When 3R-MoSe₂ ((0001) plane strained biaxially by +2%) is calculated with HSE06@PBE, the calculated lowest direct bandgap is 1.784 eV. Experimentally, unstrained MoSe2 (2H, P63/mmc) has a smallest direct gap of 1.69 eV (single crystal, 77 K, A exciton series limit, E perpendicular to c, exciton absorption series).

We ran PBE+rVV10L on a sheet of SnSSe and found that its calculated lowest direct bandgap is 1.095 eV.